DFT (r2SCAN) gives Ir2TiLi [I4/mmm] a ΔE_f of -0.7 eV per atom.
an optimally tuned hybrid with spin-orbit coupling predicts that Cu3La3P4 [I-43d] has a calculated bandgap of 0.9 eV.
DFT (r2SCAN) gives TaScC2 [I41/amd] a ΔE_f of -0.8 eV per atom.
DFT (r2SCAN) gives Sc2Tc3Al [P63/mmc] a calculated bandgap of 0.0 eV.
hybrid DFT (HSE06) predicts that gamma-lead(II) orthovanadate has a calculated E_g^dir of 4.36 eV and a calculated E_g (with SOC) of 4.01 eV.
DFT (PBE) gives PdBeLiBr5 [Pm] (compare: mixture) a DFT-PBE atomic volume of 31.04 Å³/atom and a formation energy ΔE_f at the Perdew–Burke–Ernzerhof level of -0.880 eV per atom.
r2SCAN+rVV10 gives CaI3SCN [P21] a ΔE_f of -0.6 eV per atom.
G0W0 with the Wannier-Mott model (from r2SCAN) predicts that HfSrSeS2 [Pnma] (remark: with the binding by the Wannier-Mott model) has a calculated optical bandgap at the G0W0/BSE level of 1.49 eV.
r2SCAN, from the optical spectrum gives Cu15Mg8Li13Sb4 [P-3m1] a plasma frequency of the Drude term of 3.43 eV.
DFT (r2SCAN) predicts that Zn3CdMg2 [P63/mmc] has a crystallographic density D_x of 5.66 g/cm3, a formation energy with respect to competing phases of 35 meV/atom, a cohesive energy (E_coh) of 1.59 eV per atom and a density of states at the Fermi energy of 0.24 per eV per atom.
r2SCAN with independent particles and HSE06's gap, at long wavelengths predicts that β-tetraphosphorus pentasulfide (gap: HSE06, wavelength: 589, thickness: 500) has an independent-particle refractive index in the long-wavelength limit of 2.33 and a long-wavelength birefringence in the independent-particle approximation of 0.198.
DFT (PBEsol) predicts that Y6Se5 [C2/m] has a calculated bandgap of 0.0 eV.
DFT (PBEsol) predicts that Ce3AlN [Pm-3m] has a ΔE_f of -0.7 eV per atom.
DFT (r2SCAN) predicts that CdAc2H2 [I4/mmm] (wavelength: 633, thickness: 10) has a minimum plasma frequency over polarization directions of 2.41 eV, a power reflection coefficient at 633 nm of 52 %, a −ε_1/ε_2 at 633 nm of 0.00, a L* of 78, a colour coordinate a* of -1 and a CIE 1976 colour parameter b* of 3.
r2SCAN+rVV10 predicts that CsCl-type PdYb has a crystallographic density D_x of 11.38 g/cm3, a formation energy with respect to competing phases of -40 meV/atom, a cohesive energy (E_coh) of 4.18 eV per atom and a density of states at the Fermi energy of 2.29 per eV per atom.
r2SCAN+D4 predicts that N3O5F [P1] has a mean atomic volume of 13 Å³/atom.
r2SCAN+rVV10 predicts that TiCuS2 [R3m] has a bandwidth of hyperbolic dispersion of 0.21 eV, a chroma in the L*a*b* color space of 9, a L* of 62, a colour coordinate a* of 9, a CIE 1976 colour parameter b* of 2 and a minimum plasma frequency over polarization directions of 2.27 eV.
r2SCAN+rVV10 gives Ti2HgSi2N5 [P3m1] a density of states at the Fermi energy of 0.16 per eV per atom.
DFT (r2SCAN) gives CrLiS2 [R3m] a ΔE_f of -1.2 eV per atom.
DFT (PBE) predicts that Zr6PdSb2 [P-62m] has a crystallographic density D_x of 7.50 g/cm3, a formation energy with respect to competing phases of -17 meV/atom, a cohesive energy (E_coh) of 5.76 eV per atom and a density of states at the Fermi energy of 0.75 per eV per atom.
r2SCAN, from the optical spectrum predicts that Dy5S7 [C2/m] has a plasma frequency of the Drude term of 2.21 eV.
harmonic phonons (r2SCAN+U, with PBE+U's Born charges) gives CrNiF6 [R-3] a lowest ω_opt(Γ) (r2SCAN+U, < 0 if imaginary) of 138 cm-1, an ω_max(Γ) (r2SCAN+U, no LO-TO splitting) of 633 cm-1, a r2SCAN+U frequency of the lowest cell-doubling zone-boundary phonon (imaginary modes listed as negative) of 83 cm-1, a largest imaginary phonon frequency (r2SCAN+U, reported as negative, 0 if none) of 0 cm-1, a maximum phonon frequency (r2SCAN+U) of 714 cm-1 and an average vibrational frequency from r2SCAN with a Hubbard U correction of 318 cm-1.
DFT (r2SCAN) gives Mg2Zr [P4/nmm] (remark: the magnetic order is undecided) a maximum on-site magnetic moment of 0.09 Bohr magnetons, a J_s of 0.02 T, an unsigned degree of spin polarisation at E_F of 7 % and a FM stabilisation energy against the most favourable competing order of 1.5 meV per magnetic atom.
perturbation theory (r2SCAN) gives BaMgCdAs2 [P3m1] (temperature: 300, bands: hse06, carriers: electrons, doping: 19) a high-frequency dielectric constant used as input to AMSET of 9.5.